Simulation summary

LAK on r2SCAN geometries gives a Zn atom (bonded to 5 O; 3.55 Å from the defect) at an O vacancy holding one H (charge +1; as H on metal; the missing O was bonded to 2 In and 1 Zn; nearest metals In at 2.0 Å, In at 2.1 Å, Zn at 2.2 Å, Zn at 3.1 Å and Ga at 3.2 Å) in amorphous InGaZnO<sub>4</sub> with a low mass density of 5.24 g cm⁻³ (remark: such values missed their lab check; a learned potential made the glass) a ⁶⁷Zn NQCC (C_Q) of -28.4 MHz.